PET-OMat-S (machine-learned potential) gives VNbB in I4/mmm, #139 (remark: without LO-TO splitting) a highest phonon wavenumber at q = 0 (without LO–TO splitting) of 521 cm⁻¹. r2SCAN gives Al₄CuTi₅ in P4/mmm, #123 (remark: without LO-TO splitting) a highest phonon wavenumber at q = 0 (without LO–TO splitting) of 322 cm⁻¹.